Simulation summary

Calculations on ordered Ta0.5Nb0.5C in P-6m2, no. 187 with DFT (PBE) yield a unit-cell parameter a of 3.712 angstrom, a lattice constant c of 4.426 angstrom, a crystal density of 9.364 g/cm³, a mean nearest-neighbor separation of 2.143 angstrom and a mean bond length at the Ta site for 5-fold coordination of 2.171 angstrom.

Calculations on a 2D slab of BiSbSTe2 (parallel-stacked bilayer, Te on top of Sb) with PBE+D3(BJ) yield a unit-cell parameter a of 4.165 angstrom, a mean nearest-neighbor separation of 2.957 angstrom, a thickness between the outermost atoms of 16.98 angstrom and an interlayer separation d (center to center) of 10.02 angstrom.

Calculations on MoNiCuAl in Pmmm, no. 47 with DFT (PBEsol) yield a unit-cell parameter a of 3.657 angstrom, a b-axis lattice constant of 3.697 angstrom, a lattice constant c of 3.798 angstrom, a crystal density of 7.926 g/cm³, a mean nearest-neighbor separation of 2.600 angstrom and a mean bond length at the Al site for 12-fold coordination of 2.629 angstrom.

With DFT (PBE), we obtain for ordered KPbP0.5Sb0.5 in P3m1, no. 156 a unit-cell parameter a of 4.436 angstrom, a lattice constant c of 12.72 angstrom, a crystal density of 4.944 g/cm³, a mean nearest-neighbor separation of 3.063 angstrom and a mean bond length at the Pb site for 3-fold coordination of 2.910 angstrom.

With DFT (PBEsol), we obtain for ordered Hf0.5Ti0.5Ge in Amm2, no. 38 a unit-cell parameter a of 7.475 angstrom, a b-axis lattice constant of 3.803 angstrom, a lattice constant c of 4.776 angstrom, a crystal density of 9.090 g/cm³, a mean nearest-neighbor separation of 2.637 angstrom and a mean bond length at the Ge site for 12-fold coordination of 2.919 angstrom.

With rev-vdW-DF2, we obtain for a 2D slab of SnBiSbTe4 (bilayer, one layer rotated by 180°, Te over deeper-lying Te) a unit-cell parameter a of 4.379 angstrom, a mean nearest-neighbor separation of 3.096 angstrom, a thickness between the outermost atoms of 25.39 angstrom and an interlayer separation d (center to center) of 14.16 angstrom.

With PBE+D3(BJ), we obtain for a sheet of InGaSe2 (two layers, parallel, Se over In) a unit-cell parameter a of 3.894 angstrom, a mean nearest-neighbor separation of 2.573 angstrom, a thickness between the outermost atoms of 13.28 angstrom and an interlayer separation d (center to center) of 8.153 angstrom.

Calculations on a sheet of NbS2 (two layers, turned 180°, S over Nb) with PBE+D3(BJ) yield a unit-cell parameter a of 3.306 angstrom, a mean nearest-neighbor separation of 2.468 angstrom, a thickness between the outermost atoms of 9.127 angstrom and an interlayer separation d (center to center) of 5.990 angstrom.